First-principles data

| Formula | Space group | Functional | Lowest zone-center optical phonon frequency (negative if imaginary) [cm-1] |
|---|---|---|---|
| Sc6C3N2 | R-3m | MACE-MPA-0 (machine-learned potential) | 83.67 |
| V2CrN | P63/mmc | PET-OMat-S (machine-learned potential) | -111.3 |